First-principles data

formula	system	theory	remark	log D (base 10, D in cm²/s) at 100 °C with EF pinned at the CBM and trapping in the -1 charge state	log D (base 10, D in cm²/s) at 200 °C with EF pinned at the CBM and trapping in the -1 charge state	log D (base 10, D in cm²/s) at 300 °C with EF pinned at the CBM and trapping in the -1 charge state	log D (base 10, D in cm²/s) at 400 °C with EF pinned at the CBM and trapping in the -1 charge state
low-density amorphous InGaZnO4 (mass density 4.75 g/cm³) containing an H_i defect	structure 5, 168 atoms per cell	HSE06 (relaxed in HSE06) + transition-state theory with r2SCAN prefactors	a learned potential made the glass; the activation energy is too high, to judge by measurements	-21.8	-17.4	-14.6	-12.6